Calculated properties

DFT (PBEsol) gives Cu3Ir (Pm-3m) a volume of 12.1 Å³/atom. DFT (PBEsol) predicts that pseudobrookite-type MgTi2O5(001) surface (film thickness 15.0 Å) has an electron affinity of 3.89 eV.